{"formula": "B11 TiCu", "case": "(110) biaxial strain, ε = -1.5%", "xc": "SevenNet-l3i5 (machine-learned potential)", "remark": "without LO-TO splitting", "highest optical phonon frequency at Γ [cm^-1]": 291}
{"formula": "Lu₂Mn₃NiGe₄", "sg": "C222, no. 21", "xc": "SevenNet-0 (machine-learned potential)", "shear modulus (VRH average) [GPa]": 30.02, "isotropic Young's modulus in the Voigt–Reuss–Hill (VRH) scheme [GPa]": 82.60, "maximum zone-centre vibrational frequency of the computational cell [cm^-1]": 279.6, "mixing energy relative to LuMn₂Ge₂ and LuNi₂Ge₂ in the I4/mmm structure [meV/atom]": 4.159, "Poisson's ratio ν_H in the Hill approximation": 0.376, "longitudinal acoustic velocity (polycrystalline average) [km s⁻¹]": 4.128}
{"formula": "SnPb3O8", "sg": "Pm", "xc": "SevenNet-0 (machine-learned potential)", "V/N [A^3/atom]": 14}
{"formula": "Zn₂GaAl₂", "sg": "I4/mmm, no. 139", "xc": "r²SCAN+SOC", "DOS within ~0.2 eV of E_F [states/eV per atom]": 0.285}
{"formula": "LiCa₂AgBr₆", "sg": "R3, no. 146", "xc": "GGA-PBEsol", "E_f [eV per atom]": -1.7}
{"formula": "AlCoB", "sg": "P4/nmm, no. 129", "xc": "r2SCAN meta-GGA", "E_f [eV per atom]": -0.2}
{"formula": "NbLiCu4", "sg": "F-43m", "xc": "PET-OMat-S (machine-learned potential)", "min. optical phonon freq. at Γ (imag. as negative) [cm^-1]": 73.98}
{"formula": "WSTe", "sg": "P3̄m1, no. 164", "case": "ε_biax = +2.4% in the (0001) plane, all other strains zero", "xc": "HSE06+D3(BJ)", "calculated minimum direct energy gap [eV]": 1.653}
{"formula": "Sc₃GeO", "sg": "Pm3̄m, no. 221", "xc": "SCAN", "V/N [A^3/atom]": 16}
{"formula": "W₂VMo₃Cr₂", "sg": "I4mm, no. 107", "xc": "GGA-PBEsol", "DOS within ~0.4 eV of E_F [states/eV per atom]": 0.586, "shear modulus (VRH average) [GPa]": 119.6, "isotropic Young's modulus in the Voigt–Reuss–Hill (VRH) scheme [GPa]": 313.7, "maximum zone-centre vibrational frequency of the computational cell [cm^-1]": 306.8, "mixing energy relative to WMo₂Cr and WV₂Cr in the P4mm structure [meV/atom]": -32.02, "Poisson's ratio ν_H in the Hill approximation": 0.312}
{"formula": "H₂ScBr₅", "sg": "P1, no. 1", "xc": "r²SCAN+D3(BJ)", "remark": "without LO-TO splitting", "highest optical phonon frequency at Γ [cm^-1]": 1422}
{"formula": "BaZnGa₂Al", "sg": "I4̄m2, no. 119", "case": "uniaxial strain ∥ [001]: +2%, transverse dimensions constant", "xc": "DFT-LDA", "DOS within ~0.2 eV of E_F [states/eV per atom]": 0.309, "strain energy [meV/atom]": 2.588, "σ_uniaxial (tensile > 0) [GPa]": 1.936}